DFT results

## Ti₂Ta₈Ru [C2/m]
r²SCAN results
field gradient Vzz (Ti): -0.45 ×10²¹ V/m²
field gradient's asymmetry (Ti): 0.98
quadrupole coupling size (Ti): 2.70 MHz
highest NQR line (Ti): 0.519 MHz
field gradient Vzz (Ru): 1.02 ×10²¹ V/m²
field gradient's asymmetry (Ru): 0.66

## ZnSnP4O12 [C2/c]
r²SCAN results
formation energy: -2.10 eV/atom

## TiTaN [P4/mmm]
r²SCAN results
interband ε2 (3 eV): 19
interband ε2 (5 eV): 10

## Na2CeI6 [R-3]
r²SCAN+SOC results
r2SCAN gap with the coupling: 0.84 eV

## SrPd₃Al₂ [Cmcm]
r²SCAN results
interband ε2 (0.5 eV): 71
interband ε2 (0.75 eV): 47
interband ε2 (1 eV): 37
interband ε2 (1.25 eV): 37
interband ε2 (1.5 eV): 29
interband ε2 (2 eV): 12

## SrAgCrTe₃ [P2₁/m]
r²SCAN+rVV10 results
mean Bader charge (Ag): 0.02 e
mean Bader charge (Sr): 1.47 e
mean Bader charge (Cr): 1.04 e
mean Bader charge (Te): -0.84 e

## ScMgCo4 [F-43m]
r²SCAN results
unscreened plasma energy of free electrons: 4.55 eV
lowest plasmon: 12.74 eV
plasmonic quality −ε1/ε2 at 633 nm: 0.63
sunlight absorbed by an opaque piece: 34 %
daylight through a 10 nm film: 26 %
mean interband ε2 from 800 to 2500 nm: 51

## Fe₅Al₈ [I4̄3m]
r²SCAN results
formation energy: -0.21 eV/atom

## SrAl₂GeO₆ [C2/c]
r²SCAN results
elastic constant (C46): 13.2 GPa

## Nb₂Rh₃In₂ [R3̄m]
r²SCAN results
reflectance (450 nm): 50 %
reflectance (550 nm): 48 %
reflectance (633 nm): 50 %
reflectance (650 nm): 51 %

## LaRhGa2 [Cmmm]
r²SCAN results
interband ε2 (3 eV): 9.6
interband ε2 (5 eV): 8.1

## Ba₂ZnV₂O₈ [P2₁/c]
r²SCAN results
electron density of states mass: 6.2 m_e
effective density of conduction states at 300 K: 3.9e+20 per cm³
distance to the next conduction band: 0.00 eV
hole mass: 27 m_e
hole density of states mass: 21 m_e
effective density of valence states at 300 K: 2.4e+21 per cm³